Simulation summary

amorphous InGaZnO4, Zn atom (neighbours O at 1.97, 1.99, 2.06 and 2.19 Å; H at 1.68 Å; nearest metal Zn at 2.75 Å; 1.68 Å from the defect) at interstitial H (charge -1; as H on metal; nearest metals Zn at 1.7 Å, Zn at 1.8 Å, In at 2.2 Å, Zn at 2.5 Å and In at 3.2 Å) | r2SCAN ΔSCF (remark: not checked against measurements; a learned potential made the glass; usually not the lowest form at this charge; without the cell's charged background, about 0.2 eV higher per unit of positive charge) | Zn 2p BE shift vs. mean Zn BE of the defect-free film 0.14 eV
amorphous In-Zn-O with In:Zn = 1:2, Zn atom (with a share of the trapped electrons; neighbours O at 1.99, 2.06 and 2.18 Å; nearest metal Zn at 2.65 Å; 3.79 Å from the defect) at interstitial H (charge -1; as a hydroxyl; nearest metals Zn at 2.4 Å, In at 2.4 Å, In at 2.8 Å, Zn at 3.0 Å and In at 3.0 Å) | LAK ΔSCF on r2SCAN geometries (remark: not checked against measurements; a learned potential made the glass; it may ionize in a larger cell; metals trap two of the electrons, and in HSE06 such forms are almost never as stable as charge +1; without the cell's charged background, about 0.2 eV higher per unit of positive charge) | Zn 2p BE shift vs. mean Zn BE of the defect-free film 0.46 eV
amorphous In-Ga-Zn oxide (In:Ga:Zn = 4:2:3), Zn atom (neighbours O at 1.92, 2.01, 2.05, 2.12 and 2.32 Å; nearest metal Zn at 3.03 Å; 2.64 Å from the defect) at interstitial H (charge +1; as a hydroxyl; nearest metals Zn at 2.3 Å, Zn at 2.6 Å, Zn at 2.7 Å, In at 2.8 Å and In at 2.8 Å) | LAK ΔSCF on r2SCAN geometries (remark: not checked against measurements; a learned potential made the glass; without the cell's charged background, about 0.2 eV higher per unit of positive charge) | Zn 2p BE shift vs. mean Zn BE of the defect-free film 0.05 eV
wurtzite ZnO, fluorine–vacancy defect pair (FO–VO), charge +1, atom: Zn with 2 O at 1.97 Å, 1 F at 2.32 Å and 1 Zn at 2.69 Å, 1.6 Å from the defect | r2SCAN ΔSCF (remark: such values missed their lab check, which had only other elements) | Zn 2p binding energy shift with respect to the pristine bulk 1.29 eV | Zn 2p BE shift due to initial-state effects, relative to the perfect lattice 1.96 eV | ΔE_B(Zn 2p) due to final-state effects (vs. the pristine host) -0.67 eV
amorphous multicomponent oxide with In, Ga and Zn cations in a mole ratio of 1:3:2, Zn atom (neighbours O at 1.84, 1.89 and 1.95 Å; nearest metal Ga at 2.91 Å; 2.4 Å from the defect) at an O vacancy (charge +2; the missing O was bonded to 1 Ga and 2 Zn; nearest metals Zn at 2.4 Å, Zn at 2.6 Å, Ga at 2.8 Å, Ga at 3.4 Å and Ga at 3.4 Å) | HSE06 ΔSCF on r2SCAN geometries (remark: not checked against measurements; a learned potential made the glass; without the cell's charged background, about 0.2 eV higher per unit of positive charge) | Zn 2p BE shift vs. mean Zn BE of the defect-free film 0.37 eV
amorphous multicomponent oxide with In, Ga and Zn cations in a mole ratio of 1:3:6, Zn atom (neighbours O at 1.94, 2.05, 2.09, 2.16 and 2.20 Å; nearest metal Zn at 2.75 Å), quenched structure 2, no defects | r2SCAN ΔSCF (remark: not checked against measurements; a learned potential made the glass) | Zn 2p BE shift vs. mean Zn BE of the defect-free film 0.00 eV
amorphous Ga-Zn-O with Ga:Zn = 1:5, Zn atom (neighbours O at 1.86, 1.91 and 1.91 Å; nearest metal Zn at 2.80 Å; 2.41 Å from the defect) at an O vacancy (charge +2; the missing O was bonded to 4 Zn; nearest metals Zn at 1.9 Å, Zn at 2.4 Å, Zn at 2.7 Å, Zn at 2.8 Å and Ga at 3.1 Å) | r2SCAN ΔSCF (remark: not checked against measurements; a learned potential made the glass; includes a lasting rearrangement of the glass; without the cell's charged background, about 0.2 eV higher per unit of positive charge) | Zn 2p BE shift vs. mean Zn BE of the defect-free film 0.91 eV
amorphous In-Ga-Zn oxide (In:Ga:Zn = 1:1:4), Zn atom (neighbours O at 1.91, 1.93, 2.06, 2.24 and 2.25 Å; nearest metal Ga at 2.87 Å; 2.76 Å from the defect) at interstitial H (charge +1; as a hydroxyl; nearest metals Zn at 2.3 Å, Ga at 2.4 Å, Ga at 2.7 Å, Zn at 2.8 Å and Zn at 3.2 Å) | r2SCAN ΔSCF (remark: not checked against measurements; a learned potential made the glass; includes a lasting rearrangement of the glass; without the cell's charged background, about 0.2 eV higher per unit of positive charge) | Zn 2p BE shift vs. mean Zn BE of the defect-free film 0.06 eV